{"compound": "cobalt disilicide", "space_group": "Fm-3m", "system": "freestanding 1.23 nm thick membrane with (111) surface orientation, made, 12-atomic-layer slab, both surfaces Si-terminated, unrelaxed spacing of 0.77 Å to the subsurface Co layer, T = 300 K, transport along [10-1]", "method": "r2SCAN", "remark": "not checked against measurements", "Sharvin conductance per unit width with E_F shifted by -0.2 eV [G₀/nm]": 13.6, "Sharvin conductance per unit width with E_F shifted by -0.1 eV [G₀/nm]": 13.7, "Sharvin conductance per unit width with E_F shifted by +0.1 eV [G₀/nm]": 12.1, "Sharvin conductance per unit width with E_F shifted by +0.2 eV [G₀/nm]": 10.3}
{"compound": "dissociative attachment (e + RuH → Ru + H⁻, gas phase)", "method": "CCSD(T)//ωB97X-D3(BJ)", "remark": "not checked against measurements; an atom's spin-orbit lowering may be too small", "E_th (thermochemical, 0 K) [eV]": 1.91}
{"compound": "w-Al0.75Sc0.25N:Ga with Ga at 50% of cation sites", "system": "0 GPa, Ga24Sc12Al12N48 quasirandom supercell, single configuration, one polar domain", "method": "LDA", "remark": "not checked against measurements", "piezoelectric stress coefficient e33 [C m⁻²]": 1.79, "piezoelectric stress coefficient e31 [C m⁻²]": -0.62, "piezoelectric stress coefficient e15 [C m⁻²]": -0.31, "piezoelectric stress constant e31,f of a clamped thin film [C m⁻²]": -1.49}
{"compound": "alpha-alumina", "space_group": "R-3c", "system": "H–H defect pair (H_i–H_i), charge -1, spin 1/2, about C1 symmetry, nucleus: O with 4 Al at 1.86 to 1.99 Å and 1 H at 2.02 Å, 2.02 Å from the atom with the most spin", "method": "DD-PBE0 on HSE06 geometries", "remark": "this charge is never the stable one", "¹⁷O isotropic hyperfine coupling constant [MHz]": -40.6, "oxygen-17 anisotropic hyperfine constant b, defined by A∥ = a + 2b [MHz]": -9.46, "¹⁷O C_Q [MHz]": 2.26, "spin-up minus spin-down electron count in the atom's Voronoi cell [electrons]": 0.051}
{"compound": "Ti at the symmetric [1-100] tilt grain boundary with (11-21) boundary plane in hcp Ru", "system": "Γ = 1/0.84 atoms/nm²", "method": "r2SCAN", "remark": "only its sign was checked against measurements; the host has moments that may be an artifact", "Rice-Wang change in work of separation per solute atom, solute left in its as-cleaved position (negative if embrittling) [eV]": -0.10, "solute-induced change in work of separation, without solute migration to a more stable surface site [J m-2]": -0.02}
{"compound": "zircon-type ZrSiO4", "system": "Na in an interstitial position", "method": "DD-RSH-CAM", "remark": "a lower state may be missing; the carriers may be the host's own; this method missed its lab check on levels", "ZPL position for hole capture by a center of charge 0 [eV]": 6.54, "d_FC (hole capture, initial charge state 0) [eV]": 0.94, "average phonon energy for hole capture in charge state 0 [meV]": 90, "lower-bound Huang-Rhys factor for capture of a hole by the defect with charge 0": 10.4, "classical barrier for nonradiative hole capture in charge state 0 [eV]": 8.35, "emission peak energy for radiative hole capture in charge state 0 [eV]": 5.60}
{"compound": "m-ZrO2(-111) hydroxylated with 4.5 bridging OH nm⁻²", "system": "bis(ethylcyclopentadienyl)ruthenium adsorbed on a full inhibitor layer of butanethiol (bound by BuSH + OH* → C4H9S* + H2O; 3.0 per nm²), 1.33 nm² supercell", "method": "transition-state theory on ωB97M-V//r²SCAN+rVV10", "remark": "not checked against measurements; with estimated vibrations", "activation energy for molecular desorption from the Arrhenius equation at 250 °C [eV]": 0.96, "log10[k_des,mol (s⁻¹)] at 150 °C": 6.8, "log10[k_des,mol (s⁻¹)] at 250 °C": 9.0, "log10[k_des,mol (s⁻¹)] at 350 °C": 10.5}
{"compound": "clean W(110)", "system": "reaction Mo(PhEt)2 → C16H19Mo* + H* (by C-H scission; Mo(PhEt)2 = bis(ethylbenzene)molybdenum), 1.13 nm² supercell", "method": "r²SCAN+rVV10", "remark": "crowded by its periodic images", "d_TS(C–H) of the bond cleaved in the reaction [Å]": 1.36, "lower limit of the transition-state imaginary frequency [cm^-1]": 387, "ZPE correction to the transition-state energy, relative to the separated reactants [eV]": -0.41}
{"compound": "Si(110) (rest of the surface covered with H)", "system": "reaction GeH3SiH3(g) → GeH3* + SiH3* (dissociative adsorption) at two bonded surface atoms (bare Si and bare Si), 1.25 nm² supercell", "method": "rev-vdW-DF2//r²SCAN+rVV10", "remark": "r2SCAN+rVV10 missed its lab check on barriers; a lower path may exist", "transition-state energy above the adsorbed reactants [eV]": 0.65, "barrier height measured from the separated reactants [eV]": 0.10, "E_a (reverse) [eV]": 2.48, "overall activation energy (maximum energy increase from any state to any later state) [eV]": 0.65}
{"compound": "titanium monosilicide", "space_group": "Pnma", "system": "silicon atoms randomly occupying titanium lattice sites, Ti-site fraction 6%, overall site fraction 3.1/100", "method": "r²SCAN on PBEsol geometries", "DOS at E_F [states/(eV atom)]": 0.37}
{"compound": "the second transition state in the aqueous cleavage of the Si-H bond of Si(BH3⁻)(SiH3)(OH)-H (a cluster model of silicon with boron) by HF", "system": "3 further explicit waters, etchant at 1 mol/L, associative path; at this point: Si-H breaks and 3 H transfers", "method": "B3LYP-D4/C-PCM", "Si–H distance to the leaving group [Å]": 1.647, "imaginary-mode frequency ν_i (magnitude) [cm^-1]": 583}
{"compound": "gaseous Ni(CO)3(thf)", "system": "name: tricarbonyl(tetrahydrofuran)nickel", "method": "PBE0-D3(BJ)//ωB97X-D3(BJ)", "remark": "not checked against measurements; the double hybrid and the other functionals disagree", "ionization energy without geometry relaxation [eV]": 7.41, "adiabatic ionization energy (AIE) [eV]": 6.74}
{"compound": "second activated complex formed as HF splits the gallium–nitrogen bond of Ga(OH)2(H2O)-NH2 (a cluster mimicking GaN) in aqueous solution", "system": "3 further explicit waters, etchant at 1 mol/L, a path on which the metal first binds the new group; at this point: Ga-N breaks", "method": "B3LYP-D4/C-PCM", "Ga–N distance to the leaving group [Å]": 3.053, "imaginary-mode frequency ν_i (magnitude) [cm^-1]": 131}
{"compound": "clean AlN(10-10) slab", "system": "C atom (bonded to 2 O, and to N of the surface) of intact adsorbed CO2, surface coverage 1.08 nm⁻²", "method": "PBEsol ΔSCF on r²SCAN+rVV10 geometries", "remark": "its lab check passed, but had no case like this; less sure, as electrons probably drifted into a level that the hole pulls down", "binding energy E_b of the carbon 1s level with respect to the vacuum level of the surface without adsorbates (calibrated to one measured line) [eV]": 294.03}
{"compound": "dissociative electron attachment to gas-phase GeCl4 yielding GeCl3⁻ + Cl", "method": "ωB97M-V//ωB97X-D3(BJ)", "remark": "not checked against measurements", "E_th (thermochemical, 0 K) [eV]": -0.10}
{"compound": "H adsorbed on clean diamond C(100)-2×1 with unbuckled dimers, 7.9 atoms/nm²", "system": "1.01 nm² surface cell", "method": "rev-vdW-DF2//r²SCAN+rVV10", "remark": "r2SCAN+rVV10 missed its lab check on level shifts; r2SCAN+rVV10's magnetism here may be an artefact", "shift of the vacuum level from the unmodified surface, relative to the potential deep in the slab [eV]": -1.49}
{"compound": "bare anatase TiO2(101)", "system": "C atom (in C2H6N; bonded to 3 H and N; one of 2 alike) of the adsorbed product of the step Hf(NMe2)4 → Hf(NMe2)3* + NMe2*, coverage 0.86 per nm²", "method": "r²SCAN ΔSCF on r²SCAN+rVV10 geometries", "remark": "its lab check passed, but had no case like this; the product may have lower forms", "binding energy E_b of the carbon 1s level with respect to the vacuum level of the surface without adsorbates (calibrated to one measured line) [eV]": 290.50}
{"compound": "amorphous In-Ga-Zn oxide (In:Ga:Zn = 1:1:4)", "system": "O atom (bonded to 1 In and 2 Zn at 1.90 to 2.07 Å), defect-free, quenched sample 4", "method": "r2SCAN", "remark": "such values missed their lab check; a learned potential made the glass", "¹⁷O C_Q [MHz]": 4.75, "EFG asymmetry parameter η": 0.53}
{"compound": "niobium nitride", "space_group": "P-6m2", "system": "vacancy-mediated migration of Ru, Nb-substitutional, in a pair with V_Nb, rich limits at Δμ_i = 0 or zero vacancy formation energy, whichever is reached first, without other compounds", "method": "optB86b-vdW on r²SCAN geometries", "remark": "the same calculation in r2SCAN missed its lab check; diffusion in real samples may be far faster", "Q with thermal equilibrium vacancies (Nb-rich limit) [eV]": 5.86, "Q with thermal equilibrium vacancies (N-rich limit) [eV]": 3.19}
{"compound": "nitrogen on the oxygen site with added hydrogen near the interface of a-Al2O3 on a-InGaZnO4", "system": "2.5 Å into the a-InGaZnO4 from interface 1", "method": "HSE06", "remark": "one site in one model; includes a wider rearrangement of the stack; not checked against measurements", "binding energy of H relative to interstitial H at 4.7 Å into the amorphous InGaZnO4, positive for bound, E_F at the a-InGaZnO4 CBM [eV]": 0.52}
{"compound": "a-InGaZnO4 (low density, 5.53 g/cc)", "system": "O atom (bonded to 1 In, 1 Ga and 1 Zn at 1.89 to 2.14 Å), quenched structure 7, no defects", "method": "LAK on r²SCAN geometries", "remark": "such values missed their lab check; a learned potential made the glass", "¹⁷O C_Q [MHz]": 4.12}
{"compound": "Ruddlesden-Popper phase Sr3Ti2O7", "system": "coherent (001) epitaxy on SrRuO3, no misfit relaxation, film symmetry I4/mmm", "method": "r²SCAN+rVV10", "remark": "not checked against measurements", "deformation energy vs. the unstressed lattice [meV per formula unit]": 7.4, "average biaxial stress (+ tensile, − compressive) [GPa]": 1.5, "applied biaxial strain (positive for tension) [%]": 0.49}
{"compound": "In-Ga-Zn oxide (amorphous, 3:2:1 metal atomic ratio)", "system": "In atom (bonded to 5 O; 3.88 Å from the defect) at interstitial H (charge -1; as a hydroxyl; nearest metals Ga at 2.3 Å, Zn at 2.5 Å, Ga at 2.6 Å, In at 2.8 Å and In at 2.8 Å)", "method": "LAK on r²SCAN geometries", "remark": "such values missed their lab check, which had only other elements; a learned potential made the glass; metals trap two of the electrons, and in HSE06 such forms are almost never as stable as charge +1; includes a lasting rearrangement of the glass", "¹¹⁵In quadrupole coupling C_Q (eQV_zz/h) [MHz]": 160}
{"compound": "zinc oxide", "system": "Ca-for-Zn substitution, charge state 0, defect concentration 1×10²⁰ cm⁻³, orientational average", "method": "HSE06 (partly with r²SCAN force constants) + T-matrix and Boltzmann transport", "remark": "the same calculation in r2SCAN missed its lab check", "κ_L at 200 K [W/m·K]": 69.2, "κ_L at 400 K [W/m·K]": 31.8, "κ_L at 600 K [W/m·K]": 19.9}
{"compound": "vacuum-separated HfO2 (-111) slab containing 6 cation layers and constructed from the monoclinic structure (space group P21/c)", "system": "1 substitutional Mg (surface-layer Hf site) and 1 V_O per 44 Å² supercell, clean slab", "method": "one-shot HSE06 on r²SCAN+rVV10 orbitals and geometries", "remark": "not checked against measurements", "solution energy (taking up rock-salt MgO and giving off monoclinic HfO2) [eV per Mg]": 0.236}
{"compound": "copper", "space_group": "Fm-3m", "system": "B–vacancy complex, B coordinated by 12 Cu", "method": "r2SCAN", "d_min(B-Cu) [Å]": 2.46, "off-centre distance of boron from the closest ideal copper site (vacated) [Å]": 0.00}
{"compound": "a-HfO2 slab with 6.7 surface OH per nm²", "system": "reaction O-H* + AlMe2(OiPr) → O-AlMe(OiPr)* + CH4 (AlMe2(OiPr) = isopropoxodimethylaluminium), 1.19 nm² supercell", "method": "HSE06-D3(BJ)//r²SCAN+rVV10", "remark": "r2SCAN+rVV10 missed its lab check on barriers; includes a rearrangement of the surface; one patch of a glass that a learned potential made", "ΔE‡ (from the adsorbed state) [eV]": 1.08}
{"compound": "adsorbed SiH2 on the Ni-terminated (100) surface of δ-Ni2Si (axis convention b < a < c)", "method": "rev-vdW-DF2", "shortest adsorbate-to-substrate Si–Ni bond distance [Å]": 2.23, "shortest adsorbate-surface Si-Si bond length [Å]": 2.86, "shortest adsorbate-to-substrate H–Ni bond distance [Å]": 1.62, "longest Si-H bond length in the adsorbate [Å]": 1.67}
{"compound": "amorphous In-Ga-Zn oxide (In:Ga:Zn = 4:2:3)", "system": "O atom (bonded to 3 In and 1 Ga; 3.17 Å from the defect) at interstitial H (charge -1; as H on metal; nearest metals In at 1.9 Å, In at 1.9 Å, Zn at 3.5 Å, Zn at 3.5 Å and In at 3.6 Å)", "method": "r2SCAN", "remark": "not checked against measurements; a learned potential made the glass; usually not the lowest form at this charge; includes a lasting rearrangement of the glass; without the cell's charged background, about 0.2 eV higher per unit of positive charge; with the core hole its sign may differ", "initial-state contribution to the O 1s binding energy shift from the average over O atoms in the defect-free film [eV]": 0.12, "ΔE_B(O 1s, initial state) with respect to the same site in the defect-free cell [eV]": -0.19}
{"compound": "the gas-phase reaction BeEt2 → BeEt + Et", "method": "PBE0-D3(BJ)", "remark": "not checked against measurements", "bond dissociation enthalpy, ΔH_298 [kJ mol⁻¹]": 343.6, "entropy of reaction at 298 K and 1 bar [J/(mol K)]": 174}
{"compound": "Ta", "space_group": "Im-3m", "system": "Se on Ta's site", "method": "r2SCAN", "relaxation volume in a 216-site supercell [Å^3]": -1.5, "separation between the defect atom and its nearest Ta neighbour [Å]": 2.87, "Q_Bader(Se), defect atom [e]": -1.12}
{"compound": "the reaction CHCHCHCHC* → CCHCHCHC* + H* on Ir(111)", "method": "rev-vdW-DF2", "remark": "not checked against measurements", "reaction energy relative to isolated adsorbed species, without coadsorbate interactions [eV]": -0.17}